ThNiAl (P-62m): calculated and measured properties

Lattice constant a: calculated: r2SCAN meta-GGA 7.017 Å | lab: 7.08 Å (Fe2P type, along a)
Lattice constant c: calculated: r2SCAN meta-GGA 4.075 Å | lab: 4.055 Å (Fe2P type, along c)